First-principles data

* SrMg2MnH8 (P-3m1): DFT (r2SCAN) electron effective mass 3.80 m_e
* C9H17NO6 (P2_1): r2SCAN+rVV10 electron effective mass 5.50 m_e
* C7H7N2O8Pr (P-1): r2SCAN+rVV10 electron effective mass 6.20 m_e
* PbMgCr2O8 (P-3m1): DFT (r2SCAN) electron effective mass 2.00 m_e
* La2Hf2O5Se2 (I4/mmm): DFT (r2SCAN) electron effective mass 0.65 m_e
* NpZrN2Te (P2_1/m): DFT (r2SCAN) electron effective mass 6.80 m_e
* MgZn3Se4 (I-42m): DFT (r2SCAN) electron effective mass 0.16 m_e
* RbSrI2Cl (P4/mmm): r2SCAN+rVV10 electron effective mass 0.39 m_e
* C10H11ClN2OS (P-1): r2SCAN+rVV10 electron effective mass 5.40 m_e
* Cs2PaBr2Cl4 (C2/m): r2SCAN+rVV10 electron effective mass 10.00 m_e
* Fr2RbHg2F7 (I4/mmm): DFT (r2SCAN) electron effective mass 0.48 m_e
* Na2MgHfO4 (P2/m): DFT (r2SCAN) electron effective mass 1.20 m_e